Relaxed structures from a DFT study of In on Si's site at the Frank partial of vacancy type in Si (Fd-3m)

They can include metastable forms and reference structures, such as a clean host or a free molecule. Learned potentials proposed many of the starting structures, and made any amorphous part.

The defect in the dipole's cell (InSi615, charge +1), relaxed in r2SCAN:
616
Lattice="21.269 -20.057 -2.2998 19.0102 20.057 1.6686 0 0 15.3992" pbc="T T T"
Si 31.857 -7.078 -0.552
Si 34.021 -6.049 -0.569
Si 34.01 -3.646 -0.581
Si 29.572 -3.147 -0.603
Si 36.247 -2.791 -0.591
Si 36.207 -0.397 -0.584
Si 22.993 -13.391 -0.358
Si 23.025 -11.039 -0.366
Si 29.715 -10.615 -0.449
Si 25.254 -10.172 -0.396
Si 25.287 -7.814 -0.403
Si 20.74 -7.3 -0.361
Si 27.477 -6.819 -0.444
Si 20.732 -4.993 -0.361
Si 27.508 -4.442 -0.442
Si 22.934 -4.223 -0.374
Si 18.616 -1.135 -0.38
Si 18.423 -17.278 -0.322
Si 20.701 -16.527 -0.335
Si 20.735 -14.177 -0.334
Si 16.181 -13.315 -0.294
Si 16.198 -10.952 -0.29
Si 18.481 -10.34 -0.327
Si 18.499 -8.021 -0.338
Si 14.024 -6.872 -0.293
Si 14.042 -4.539 -0.332
Si 16.349 -4.166 -0.349
Si 22.788 -1.942 -0.307
Si 24.906 -1.124 -0.251
Si 11.763 -9.7 -0.191
Si 11.733 -7.314 -0.161
Si 24.779 1.143 -0.188
Si 7.358 -6.046 -0.081
Si 27.031 1.487 -0.13
Si 7.391 -3.631 -0.039
Si 9.662 -2.883 -0.046
Si 0.554 0.39 0.038
Si 2.807 -0.383 0.053
Si 7.313 0.436 0.135
Si 9.55 -0.35 0.245
Si 30.347 0.535 0.982
Si 30.695 -3.946 1.334
Si 13.192 -1.365 1.269
Si 32.697 -0.441 1.319
Si 39.676 -0.383 1.319
Si 37.419 0.394 1.307
Si 30.575 3.014 1.348
Si 30.709 -6.366 1.371
Si 32.845 -2.886 1.353
Si 15.472 -1.138 1.423
Si 32.872 3.678 1.379
Si 32.912 6.098 1.417
Si 26.367 -13.27 1.537
Si 26.392 -10.897 1.524
Si 28.575 -9.907 1.481
Si 28.602 -7.523 1.473
Si 24.133 -7.143 1.531
Si 24.135 -4.81 1.538
Si 26.336 -3.868 1.505
Si 15.447 1.126 1.521
Si 28.556 7.379 1.489
Si 28.524 9.763 1.521
Si 21.853 -17.291 1.585
Si 24.114 -16.496 1.574
Si 17.313 -14.12 1.623
Si 24.137 -14.134 1.564
Si 19.593 -13.423 1.595
Si 19.624 -11.083 1.593
Si 21.879 -10.318 1.564
Si 15.117 -10.081 1.643
Si 21.903 -7.983 1.558
Si 15.114 -7.738 1.626
Si 17.405 -7.236 1.59
Si 17.427 -4.939 1.576
Si 19.647 -4.224 1.568
Si 12.971 -3.65 1.592
Si 19.634 -1.919 1.553
Si 26.236 -1.554 1.617
Si 21.781 -1.149 1.607
Si 17.555 1.949 1.593
Si 23.959 4.195 1.642
Si 26.26 4.586 1.639
Si 26.27 6.921 1.61
Si 21.789 8.043 1.647
Si 21.801 10.361 1.649
Si 24.081 10.986 1.615
Si 24.094 13.347 1.628
Si 12.842 -10.623 1.718
Si 27.84 0.282 1.742
Si 21.729 1.151 1.666
Si 17.366 4.226 1.671
Si 12.778 4.414 1.736
Si 19.565 5.006 1.658
Si 19.552 7.313 1.671
Si 14.993 7.804 1.713
Si 15.022 10.164 1.72
Si 17.249 11.041 1.689
Si 17.274 13.394 1.693
Si 19.53 14.186 1.67
Si 19.554 16.536 1.682
Si 21.829 17.291 1.669
Si 8.415 -6.986 1.827
Si 10.661 -6.36 1.79
Si 10.665 -3.943 1.837
Si 23.875 1.923 1.753
Si 12.805 6.791 1.753
Si 10.565 10.577 1.769
Si 3.972 -3.55 1.917
Si 6.244 -2.801 1.903
Si 3.991 2.796 1.95
Si 10.696 3.139 1.933
Si 6.229 3.652 1.937
Si 6.239 6.045 1.91
Si 8.42 7.04 1.876
Si 6.191 -0.389 2.033
Si 3.95 0.404 1.987
Si 10.571 0.675 2.226
Si 12.616 -0.118 3.137
Si 36.26 -2.79 3.245
Si 36.26 -0.396 3.204
Si 34 0.409 3.184
Si 31.857 -7.072 3.306
Si 34.026 -6.053 3.277
Si 34.026 -3.652 3.266
Si 29.526 -3.424 3.315
In 29.8 -0.845 3.349
Si 34.006 2.83 3.292
Si 36.285 3.569 3.276
Si 29.713 -10.611 3.405
Si 27.451 -6.883 3.419
Si 27.434 -4.536 3.436
Si 16.471 -1.899 3.368
Si 14.236 1.582 3.44
Si 29.639 4.024 3.36
Si 29.634 6.435 3.394
Si 31.878 7.048 3.362
Si 18.427 -17.278 3.525
Si 20.703 -16.529 3.513
Si 20.734 -14.18 3.515
Si 22.99 -13.397 3.492
Si 23.018 -11.049 3.486
Si 18.492 -10.329 3.523
Si 25.245 -10.193 3.456
Si 18.509 -8.011 3.511
Si 25.265 -7.844 3.455
Si 20.75 -7.29 3.488
Si 20.747 -4.982 3.487
Si 14.042 -4.54 3.518
Si 16.35 -4.166 3.5
Si 22.953 -4.212 3.474
Si 22.847 -1.926 3.505
Si 18.616 -1.136 3.465
Si 24.986 -1.123 3.538
Si 18.565 1.163 3.519
Si 25.179 7.784 3.538
Si 25.175 10.128 3.531
Si 27.447 10.686 3.464
Si 16.202 -13.299 3.559
Si 16.211 -10.94 3.561
Si 14.024 -6.873 3.557
Si 24.977 1.138 3.639
Si 20.709 1.936 3.576
Si 27.349 3.684 3.562
Si 13.98 3.865 3.635
Si 20.663 4.242 3.576
Si 16.168 4.819 3.606
Si 22.879 4.966 3.567
Si 16.162 7.145 3.628
Si 22.893 7.265 3.567
Si 18.387 7.995 3.6
Si 18.402 10.328 3.607
Si 20.655 11.1 3.579
Si 13.899 13.262 3.648
Si 20.679 13.439 3.588
Si 16.126 14.135 3.622
Si 22.956 14.144 3.561
Si 16.139 16.499 3.622
Si 18.398 17.298 3.608
Si 11.764 -9.7 3.661
Si 11.733 -7.314 3.69
Si 11.668 7.482 3.691
Si 11.703 9.87 3.69
Si 13.878 10.883 3.651
Si 7.358 -6.046 3.768
Si 7.391 -3.63 3.81
Si 9.662 -2.882 3.804
Si 27.291 1.358 3.794
Si 9.561 6.313 3.802
Si 2.808 -0.382 3.899
Si 0.556 0.39 3.879
Si 7.365 2.871 3.866
Si 9.549 3.884 3.851
Si 7.31 0.437 3.983
Si 9.548 -0.349 4.093
Si 13.192 -1.365 5.118
Si 37.425 0.394 5.145
Si 30.752 -3.981 5.232
Si 32.903 -2.873 5.198
Si 33.06 -0.418 5.176
Si 39.68 -0.38 5.161
Si 30.93 0.533 5.191
Si 32.922 3.704 5.246
Si 28.578 -9.905 5.342
Si 28.613 -7.521 5.339
Si 30.739 -6.388 5.262
Si 15.471 -1.138 5.27
Si 30.659 3.007 5.275
Si 32.941 6.113 5.272
Si 28.559 7.376 5.343
Si 21.854 -17.29 5.436
Si 24.115 -16.495 5.425
Si 24.138 -14.133 5.415
Si 19.6 -13.42 5.447
Si 26.368 -13.269 5.391
Si 19.625 -11.081 5.445
Si 26.395 -10.895 5.378
Si 21.879 -10.319 5.416
Si 21.897 -7.987 5.412
Si 17.407 -7.234 5.439
Si 24.123 -7.15 5.389
Si 17.431 -4.937 5.424
Si 24.12 -4.822 5.402
Si 19.652 -4.222 5.414
Si 26.307 -3.885 5.39
Si 12.97 -3.65 5.441
Si 19.658 -1.916 5.383
Si 21.813 -1.151 5.427
Si 15.445 1.127 5.368
Si 17.554 1.949 5.436
Si 28.525 9.761 5.371
Si 17.325 -14.115 5.476
Si 15.117 -10.082 5.493
Si 15.115 -7.738 5.476
Si 26.113 -1.586 5.515
Si 21.775 1.15 5.48
Si 23.935 1.906 5.548
Si 17.366 4.227 5.518
Si 23.964 4.183 5.482
Si 26.262 4.576 5.478
Si 19.565 5.007 5.504
Si 26.275 6.912 5.45
Si 19.551 7.313 5.518
Si 21.788 8.043 5.494
Si 21.801 10.362 5.497
Si 17.248 11.041 5.538
Si 24.081 10.987 5.464
Si 24.093 13.348 5.477
Si 17.275 13.394 5.541
Si 19.53 14.187 5.517
Si 19.554 16.537 5.528
Si 21.828 17.292 5.516
Si 12.842 -10.627 5.568
Si 10.66 -6.359 5.639
Si 12.777 4.414 5.585
Si 12.804 6.791 5.603
Si 14.992 7.803 5.561
Si 15.021 10.164 5.568
Si 10.565 10.581 5.622
Si 8.414 -6.986 5.676
Si 10.665 -3.942 5.687
Si 8.419 7.043 5.729
Si 3.971 -3.549 5.765
Si 6.243 -2.8 5.752
Si 27.738 0.113 5.839
Si 3.95 0.405 5.836
Si 3.99 2.797 5.799
Si 10.695 3.139 5.782
Si 6.228 3.653 5.788
Si 6.239 6.046 5.761
Si 6.191 -0.388 5.883
Si 10.569 0.674 6.076
Si 29.745 -0.658 6.854
Si 12.616 -0.119 6.986
Si 34.039 -6.06 7.131
Si 34.047 -3.661 7.117
Si 29.604 -3.155 7.11
Si 36.282 -2.792 7.102
Si 36.365 -0.399 7.1
Si 34.16 0.415 7.091
Si 36.311 3.578 7.132
Si 31.877 -7.096 7.178
Si 16.482 -1.897 7.208
Si 34.048 2.833 7.153
Si 29.628 4.023 7.219
Si 31.876 7.044 7.212
Si 22.998 -13.387 7.344
Si 23.028 -11.036 7.337
Si 29.717 -10.617 7.26
Si 25.257 -10.169 7.307
Si 25.29 -7.81 7.306
Si 20.738 -7.3 7.34
Si 27.481 -6.811 7.27
Si 20.731 -4.993 7.34
Si 27.518 -4.431 7.285
Si 16.352 -4.165 7.347
Si 22.93 -4.22 7.331
Si 18.629 -1.136 7.299
Si 18.584 1.164 7.35
Si 14.235 1.582 7.287
Si 29.629 6.432 7.25
Si 27.446 10.685 7.313
Si 18.444 -17.274 7.383
Si 20.714 -16.522 7.368
Si 20.743 -14.173 7.368
Si 16.188 -13.314 7.408
Si 16.201 -10.952 7.411
Si 18.483 -10.339 7.374
Si 18.499 -8.021 7.362
Si 14.024 -6.872 7.406
Si 14.044 -4.538 7.367
Si 22.776 -1.938 7.377
Si 24.885 -1.118 7.428
Si 20.733 1.934 7.395
Si 27.328 3.69 7.406
Si 20.663 4.24 7.42
Si 22.878 4.959 7.407
Si 22.894 7.26 7.41
Si 25.18 7.78 7.379
Si 18.386 7.996 7.448
Si 25.174 10.125 7.377
Si 20.654 11.101 7.427
Si 20.679 13.44 7.436
Si 22.955 14.146 7.409
Si 11.763 -9.7 7.509
Si 11.734 -7.314 7.539
Si 24.864 1.149 7.528
Si 13.98 3.865 7.484
Si 16.168 4.818 7.454
Si 16.161 7.145 7.477
Si 11.668 7.482 7.542
Si 11.704 9.87 7.542
Si 18.402 10.328 7.456
Si 13.88 10.88 7.5
Si 13.904 13.259 7.497
Si 16.129 14.135 7.47
Si 16.145 16.5 7.468
Si 18.402 17.299 7.456
Si 7.356 -6.044 7.617
Si 7.389 -3.629 7.66
Si 9.661 -2.882 7.654
Si 2.807 -0.382 7.748
Si 0.556 0.391 7.73
Si 27.138 1.394 7.69
Si 7.364 2.87 7.716
Si 9.549 3.884 7.701
Si 9.561 6.313 7.652
Si 7.307 0.436 7.836
Si 9.547 -0.349 7.945
Si 30.738 0.369 8.822
Si 32.972 -0.425 8.942
Si 30.74 -3.899 9.042
Si 32.913 -2.867 9.035
Si 13.202 -1.365 8.966
Si 39.715 -0.382 9.034
Si 37.482 0.398 9.029
Si 30.722 -6.335 9.083
Si 15.484 -1.138 9.116
Si 30.624 2.92 9.084
Si 32.892 3.668 9.085
Si 32.924 6.087 9.119
Si 26.369 -13.265 9.24
Si 26.397 -10.89 9.227
Si 28.579 -9.894 9.187
Si 28.617 -7.505 9.181
Si 24.124 -7.144 9.235
Si 24.125 -4.817 9.244
Si 26.313 -3.867 9.222
Si 19.619 -1.921 9.243
Si 15.455 1.127 9.209
Si 28.552 7.379 9.192
Si 28.522 9.763 9.222
Si 21.856 -17.29 9.292
Si 24.116 -16.494 9.278
Si 17.318 -14.12 9.324
Si 24.139 -14.131 9.267
Si 19.595 -13.422 9.296
Si 19.623 -11.084 9.294
Si 21.877 -10.319 9.265
Si 15.111 -10.088 9.342
Si 21.897 -7.987 9.26
Si 15.109 -7.744 9.326
Si 17.399 -7.24 9.289
Si 17.422 -4.942 9.275
Si 19.64 -4.226 9.267
Si 12.972 -3.649 9.29
Si 21.76 -1.149 9.294
Si 21.709 1.151 9.346
Si 17.565 1.947 9.272
Si 23.948 4.192 9.336
Si 26.249 4.583 9.322
Si 19.564 5.005 9.349
Si 26.266 6.918 9.3
Si 21.788 8.041 9.339
Si 21.8 10.361 9.344
Si 24.079 10.99 9.309
Si 24.091 13.35 9.325
Si 12.837 -10.633 9.416
Si 26.081 -1.575 9.365
Si 23.848 1.92 9.425
Si 17.366 4.225 9.365
Si 12.78 4.413 9.435
Si 19.551 7.312 9.365
Si 14.994 7.803 9.412
Si 15.023 10.163 9.419
Si 17.25 11.041 9.387
Si 17.276 13.394 9.391
Si 19.531 14.187 9.367
Si 19.556 16.538 9.378
Si 21.829 17.292 9.367
Si 8.414 -6.981 9.525
Si 10.66 -6.358 9.488
Si 10.666 -3.941 9.535
Si 12.805 6.791 9.454
Si 10.573 10.565 9.485
Si 3.969 -3.549 9.618
Si 6.242 -2.8 9.603
Si 10.697 3.138 9.632
Si 6.227 3.651 9.639
Si 6.239 6.044 9.613
Si 8.42 7.038 9.581
Si 6.184 -0.389 9.736
Si 27.695 0.131 9.672
Si 3.94 0.404 9.692
Si 3.988 2.796 9.651
Si 10.575 0.674 9.925
Si 29.704 -0.676 10.653
Si 12.625 -0.117 10.833
Si 36.275 -2.79 10.948
Si 36.308 -0.395 10.925
Si 34.077 0.41 10.894
Si 31.862 -7.063 11.006
Si 34.035 -6.052 10.977
Si 34.044 -3.655 10.961
Si 29.585 -3.148 10.951
Si 34.028 2.826 10.994
Si 36.298 3.572 10.979
Si 29.617 3.997 11.033
Si 29.717 -10.611 11.104
Si 27.479 -6.806 11.113
Si 27.509 -4.427 11.122
Si 16.472 -1.899 11.068
Si 14.249 1.582 11.134
Si 29.623 6.416 11.087
Si 31.867 7.035 11.056
Si 18.423 -17.279 11.233
Si 20.702 -16.528 11.218
Si 20.735 -14.178 11.217
Si 22.993 -13.39 11.194
Si 23.025 -11.038 11.185
Si 18.48 -10.341 11.223
Si 25.255 -10.169 11.155
Si 18.497 -8.022 11.211
Si 25.289 -7.809 11.151
Si 20.736 -7.301 11.188
Si 20.73 -4.995 11.188
Si 14.041 -4.54 11.217
Si 16.347 -4.167 11.2
Si 22.929 -4.221 11.175
Si 22.75 -1.942 11.226
Si 18.617 -1.136 11.167
Si 18.549 1.163 11.211
Si 27.314 3.697 11.246
Si 25.17 7.794 11.224
Si 25.17 10.135 11.225
Si 27.443 10.692 11.159
Si 16.182 -13.317 11.255
Si 16.198 -10.954 11.26
Si 14.022 -6.873 11.256
Si 24.851 -1.114 11.271
Si 20.688 1.938 11.26
Si 13.984 3.863 11.333
Si 20.652 4.244 11.272
Si 16.171 4.816 11.304
Si 22.866 4.969 11.259
Si 16.164 7.144 11.327
Si 22.886 7.267 11.262
Si 18.389 7.994 11.299
Si 18.403 10.328 11.307
Si 20.655 11.1 11.278
Si 20.678 13.439 11.287
Si 16.135 14.132 11.324
Si 22.955 14.145 11.261
Si 16.154 16.495 11.325
Si 18.41 17.298 11.311
Si 11.761 -9.7 11.357
Si 11.732 -7.314 11.388
Si 24.824 1.152 11.371
Si 11.672 7.475 11.396
Si 11.711 9.861 11.4
Si 13.884 10.878 11.353
Si 13.911 13.256 11.352
Si 7.357 -6.045 11.468
Si 7.39 -3.63 11.51
Si 9.662 -2.882 11.503
Si 27.095 1.405 11.514
Si 9.563 6.309 11.504
Si 2.806 -0.383 11.616
Si 0.554 0.391 11.607
Si 7.366 2.869 11.566
Si 9.551 3.881 11.552
Si 7.311 0.435 11.683
Si 9.55 -0.35 11.792
Si 30.713 0.386 12.599
Si 13.195 -1.364 12.817
Si 32.932 -0.425 12.778
Si 30.716 -6.332 12.93
Si 30.727 -3.896 12.884
Si 32.897 -2.865 12.877
Si 39.656 -0.381 12.893
Si 37.386 0.393 12.89
Si 30.608 2.931 12.914
Si 32.878 3.668 12.927
Si 28.578 -9.896 13.032
Si 28.615 -7.507 13.023
Si 15.474 -1.137 12.972
Si 32.917 6.088 12.965
Si 28.546 7.385 13.025
Si 21.853 -17.29 13.138
Si 24.114 -16.494 13.126
Si 24.138 -14.132 13.114
Si 19.588 -13.428 13.146
Si 26.368 -13.266 13.088
Si 19.619 -11.088 13.143
Si 26.396 -10.89 13.073
Si 21.874 -10.322 13.114
Si 21.895 -7.989 13.108
Si 17.401 -7.238 13.139
Si 24.122 -7.146 13.08
Si 17.423 -4.941 13.125
Si 24.122 -4.818 13.09
Si 19.642 -4.226 13.116
Si 26.309 -3.866 13.062
Si 12.971 -3.649 13.141
Si 19.63 -1.921 13.105
Si 15.449 1.127 13.071
Si 17.558 1.948 13.141
Si 26.231 4.613 13.15
Si 26.257 6.94 13.141
Si 28.52 9.767 13.064
Si 17.307 -14.127 13.174
Si 15.112 -10.085 13.191
Si 15.111 -7.741 13.175
Si 26.053 -1.575 13.195
Si 21.776 -1.151 13.161
Si 21.686 1.149 13.196
Si 17.365 4.226 13.22
Si 23.938 4.198 13.185
Si 19.564 5.006 13.206
Si 19.551 7.313 13.219
Si 21.788 8.043 13.195
Si 21.8 10.362 13.197
Si 17.251 11.04 13.24
Si 24.08 10.987 13.163
Si 24.093 13.348 13.177
Si 17.277 13.394 13.247
Si 19.531 14.186 13.221
Si 19.554 16.537 13.235
Si 21.828 17.291 13.222
Si 12.838 -10.628 13.265
Si 10.66 -6.359 13.338
Si 23.819 1.926 13.266
Si 12.782 4.408 13.285
Si 12.809 6.784 13.305
Si 14.995 7.801 13.263
Si 15.025 10.163 13.272
Si 10.566 10.587 13.324
Si 8.415 -6.985 13.376
Si 10.665 -3.942 13.386
Si 8.421 7.043 13.428
Si 3.972 -3.551 13.468
Si 6.244 -2.801 13.454
Si 27.644 0.146 13.474
Si 3.956 0.405 13.543
Si 3.993 2.797 13.502
Si 10.698 3.136 13.482
Si 6.23 3.654 13.489
Si 6.241 6.046 13.462
Si 6.195 -0.39 13.586
Si 10.571 0.673 13.775
Si 29.65 -0.664 14.408
Si 12.617 -0.119 14.686
Si 33.917 0.404 14.797
Si 33.997 2.825 14.847
Si 36.28 3.563 14.829
Si 16.471 -1.898 14.919
Si 29.601 4.043 14.854
Si 29.617 6.446 14.925
Si 31.867 7.043 14.902
Si 14.238 1.58 14.99
Si 27.445 10.686 15.011
Si 18.564 1.165 15.072
Si 20.708 1.937 15.131
Si 27.3 3.763 15.073
Si 20.659 4.243 15.128
Si 22.874 4.968 15.118
Si 22.891 7.266 15.117
Si 25.178 7.784 15.086
Si 25.173 10.128 15.081
Si 20.656 11.1 15.13
Si 20.68 13.438 15.139
Si 22.957 14.144 15.112
Si 13.982 3.863 15.186
Si 16.169 4.817 15.157
Si 16.163 7.144 15.179
Si 11.67 7.48 15.239
Si 18.388 7.994 15.151
Si 11.706 9.868 15.239
Si 18.404 10.327 15.159
Si 13.879 10.883 15.203
Si 13.9 13.263 15.202
Si 16.126 14.137 15.175
Si 16.137 16.502 15.179
Si 18.396 17.299 15.165
Si 7.367 2.87 15.416
Si 9.551 3.883 15.4
Si 9.563 6.311 15.35
